formula, space group, case, theory, result
CuFeHf₂O₆, "Pca2₁, orthorhombic", -, r2SCAN+U, density 7.25 g/cc; E_compound − E_competing phases 79 meV per atom
TiFeCoGe, "F4̄3m, cubic", "double counting: fixed, bands: r2scan, kelvin: 600", "r2SCAN+DMFT at 600 K with a fixed double counting, paramagnetic", "charge gap of the paramagnetic DMFT solution 0.0 eV; maximum persistent local moment μ_loc (one Cartesian component, paramagnetic DMFT) 0.66 μB; largest single-axis instantaneous local moment from dynamical mean-field theory 1.73 μB"
CoHfO₃, "Pnma, orthorhombic", -, r2SCAN+U, volume 11 Å^3/atom
Cu₃VO₃, "P3̄, trigonal", -, r2SCAN+U, total magnetic moment per atom 0.0 Bohr magnetons per atom
Sr₂AlS₃, "Pmc2₁, orthorhombic", -, r2SCAN, calculated minimum direct band gap 0.48 eV
BaGa2TiO6, R3m, -, "PET-MAD, harmonic, on a structure that the potential relaxed and DFT didn't", "frequency of the softest zone-centre optic mode with a machine-learning interatomic potential (negative when imaginary) 27 1/cm; MLIP highest zone-center phonon frequency without the non-analytical correction 798 1/cm; MLIP-predicted frequency of the softest cell-doubling mode (negative for an unstable mode) 14 1/cm; largest imaginary phonon frequency from a machine-learning potential (given as negative, 0 if none) 0 1/cm; MLIP maximum phonon frequency 798 1/cm; average phonon frequency from a machine-learning interatomic potential 348 1/cm"
TmTe, "P6₃/mmc, hexagonal", -, r2SCAN, density 8.77 g/cc; E_compound − E_competing phases 10 meV per atom; density of states at the Fermi energy 0.49 per eV per atom
W₄Tc(102) surface, "P4₂/mmc, tetragonal", -, r2SCAN, surface energy per unit area 3.5 J/m2
ZrTa₂O₇, "R3̄m, rhombohedral", -, r2SCAN+rVV10, formation energy from the elements -3.2 eV per atom
RhZn₃As₃, "Cmc2₁, orthorhombic", no spin, r2SCAN+rVV10, formation energy from the elements -0.1 eV per atom
Cu₃In₃Ga₂P₂S₆, "P4̄2c, tetragonal", -, "HSE06, with r2SCAN's spin-orbit correction", calculated bandgap of the PV cell absorber 1.60 eV
W₃O₅, "Pnnm, orthorhombic", -, r2SCAN, formation energy from the elements -1.9 eV per atom
Y₂Co₂Pd, "I4/mmm, tetragonal", -, r2SCAN, formation energy from the elements -0.2 eV per atom
Zr₆ZnO, "P1̄, triclinic", -, r2SCAN, total magnetic moment per atom 0.0 Bohr magnetons per atom
LaCrCoSi₂(102) surface, "P4/nmm, tetragonal", -, PBEsol, surface energy per unit area 1.7 J/m2
InCrO₃(121) surface, "Pnma, orthorhombic", -, r2SCAN, surface energy per unit area 1.5 J/m2
AgAu₅Se₃, "C2/c, monoclinic", -, r2SCAN+rVV10, formation energy from the elements 0.0 eV per atom
HfFeCu₂, "P1̄, triclinic", -, r2SCAN, total magnetic moment per atom 0.0 Bohr magnetons per atom
ScB3S6, P-6, -, r2SCAN+rVV10, total magnetic moment per atom 0.0 Bohr magnetons per atom
ZrTa₂C₂, "Cm, monoclinic", -, r2SCAN, total magnetic moment per atom 0.0 Bohr magnetons per atom
Ni₆AlP₂Se₄, "R3m, rhombohedral", -, r2SCAN+rVV10, formation energy from the elements -0.5 eV per atom
Ba₃SrO₃, "P1̄, triclinic", -, r2SCAN, density 4.33 g/cc; E_compound − E_competing phases 59 meV per atom; atomization energy per atom 4.72 eV per atom; density of states at the Fermi energy 0.30 per eV per atom
Fe₂Co₂Ge, "R3̄m, rhombohedral", -, r2SCAN, density 8.63 g/cc; E_compound − E_competing phases 54 meV per atom; atomization energy per atom 4.66 eV per atom; density of states at the Fermi energy 0.44 per eV per atom
MnFe₂IrB₂(001) surface, "I4₁md, tetragonal", -, r2SCAN, surface energy per unit area 2.4 J/m2
NbV₃O₄, "P4mm, tetragonal", -, HSE06, maximum on-site magnetic moment 2.14 μB; μ0M 0.00 T
Ba₂Ga₂Se₅, "Pbca, orthorhombic", -, r2SCAN, total magnetic moment per atom 0.0 Bohr magnetons per atom
Mn₅Fe₂S₈, "Cm, monoclinic", element: Fe, r2SCAN+U+V, "average linear-response Hubbard U (r2SCAN) 4.71 eV; mean extended Hubbard parameter V for metal–ligand pairs (r2SCAN, linear response) 0.27 eV"
Cu₂ZnAs₂, "C2, monoclinic", -, r2SCAN+rVV10, volume 18 Å^3/atom
NaCa₂Se, "P4/nmm, tetragonal", -, r2SCAN, bulk modulus 20 GPa
Sc₂Zr₂O₇(113) surface, "Amm2, orthorhombic", -, r2SCAN, surface energy per unit area 1.1 J/m2
Sc₅Hf₃Ni₈, "Pm3̄m, cubic", -, PBEsol, shear elastic modulus 50 GPa; elastic modulus (E) 133 GPa
Sc₄Ge₂As₉, "P3̄m1, trigonal", -, r2SCAN+rVV10, total magnetic moment per atom 0.0 Bohr magnetons per atom